Calculations on Zr$_{6}$CoSn$_{2}$ in P$\bar{6}$2m, No. 189 with LDA yield a density of states within about 0.4 eV of the Fermi level of 1.086 states/eV per atom.
Calculations on Fe$_{3}$PtNi$_{2}$(100) surface in Cmmm, No. 65 (slab thickness = 5.4 Å) with EAM (force field) yield a surface energy of 2.1 J/m².
With optPBE-vdW, we obtain for ordered SrCaSi$_{0.25}$Ge$_{0.75}$ in I4mm, No. 107 a hole mass (harmonic mean over directions) of 0.341 m_e, a shear modulus (Hill average) of 19.64 GPa, a Young's modulus (Hill average) of 49.00 GPa, a highest zone-centre vibration of the computed cell of 243.6 cm⁻¹, an energy of mixing from SrCaGe and SrCaSi in the P4/nmm structure of 0.132 meV/atom and a Poisson's ratio (Hill average) of 0.248.
Calculations on PdAgF$_{4}$(100) surface in C2/m, No. 12 (slab thickness = 10.7 Å) with PBEsol+DMFT yield a largest lasting moment of a d shell in the paramagnet of 1.598 μB and a largest instantaneous moment of a d shell of 1.724 μB.
Calculations on TiTa2NbMo4 in R-3m with GGA-PBEsol yield a volume of 16 Å³ per atom.
With MACE-MPA-0 (machine-learned potential), we obtain for BaSrSb2O7 in Amm2 a bulk modulus of 106 GPa.
With PET-MAD-S 1.6 (machine-learned potential), we obtain for Sc$_{5}$Ag$_{4}$Al in P4/mmm, No. 123 (remark: without LO-TO splitting) a top optical phonon of 284 cm⁻¹.
With LAK, we obtain for Ta2WAl in P4/mmm a density of states within about 0.4 eV of the Fermi level of 0.476 states/eV per atom.
With HSE, we obtain for ScZr$_{2}$Co(100) surface in Pnma, No. 62 (slab thickness = 9.2 Å) a work function of 3.5 eV.
Calculations on the (101) surface of ScAgTe2 in P-421m (15.1 Å film) with HSE yield a surface energy of 0.4 J/m².
Calculations on a neutral Ca vacancy (14-fold site) in Ca4Bi2O in I4/mmm (35-atom cell, from the pure elements) with r²SCAN yield a defect formation energy of 3.6 eV.
Calculations on a neutral vanadium-on-iridium antisite in V$_{7}$Ir in I4/mmm, No. 139 (32-atom host supercell, V-rich regime) with GAM (remark: doubtful: it includes the strain energy of another functional's geometry) yield a defect formation energy of 0.0 eV.
With r²SCAN, we obtain for TlCdSbCl$_{6}$(11$\bar{2}$0) surface in P312, No. 149 (slab thickness = 13.7 Å) a calculated smallest direct gap of 3.589 eV.
With PBEsol+D3(BJ), we obtain for Ba$_{5}$Ag(101) surface in P4/mmm, No. 123 (slab thickness = 8.1 Å) (remark: doubtful: it includes the strain energy of another functional's geometry) a surface energy of 0.6 J/m².
Calculations on ordered In$_{0.25}$Ga$_{0.75}$P$_{0.25}$As$_{0.75}$(010) surface in P1, No. 1 (slab thickness = 8.1 Å) with GGA-PBEsol yield an ionization potential of 5.0 eV.
Calculations on Li$_{3}$AlGa$_{2}$O$_{6}$(010) surface in Cm, No. 8 (slab thickness = 9.2 Å) with HSE yield a calculated band gap of 3.6 eV.
With GGA-PBEsol, we obtain for a neutral carbon interstitial in CeCr$_{2}$CSi$_{2}$ in P4/mmm, No. 123 (24 atoms/cell) (remark: doubtful) a density of states within about 0.4 eV of the Fermi level of 1.080 states/eV per atom.
With HSE, we obtain for SrAu$_{2}$Sn$_{2}$(010) surface in P2$_{1}$/m, No. 11 (slab thickness = 9.2 Å) (remark: doubtful: the cells may differ in a second way, such as a distortion that only some of them made, so their differences needn't come from the stated change) a work function of 3.9 eV.
With HISS, we obtain for Ni2In3 in P-3m1 a density of states within about 0.4 eV of the Fermi level of 0.250 states/eV per atom.
With GW (G0W0 from r2SCAN), we obtain for neutral interstitial hydrogen in CsNaPbF$_{6}$ in P312, No. 149 (27 atoms/cell) a calculated gap between filled and empty levels of 3.841 eV.
Calculations on a neutral nitrogen-on-carbon antisite in a sheet of CoC$_{4}$N$_{2}$H$_{4}$Cl$_{2}$ (26 atoms/cell) with LDA (remark: doubtful) yield a work function of 4.7 eV.
Calculations on beta-Nb$_{2}$C(11$\bar{2}$0) surface in P$\bar{3}$1m, No. 162 (slab thickness = 10.8 Å) with r2SCAN+SOC yield a density of states within about 0.2 eV of the Fermi level of 0.600 states/eV per atom.
With GGA-PBEsol, we obtain for a neutral H interstitial defect (H<sub>i</sub>) in trigonal CsF<sub>6</sub>HgRb in P3m1 (27-atom supercell, elemental reference states) a defect formation energy of -3.3 eV.
Calculations on Nb$_{4}$V$_{2}$C$_{3}$ in P31m, No. 157 with HSE yield a calculated band gap of 0.0 eV.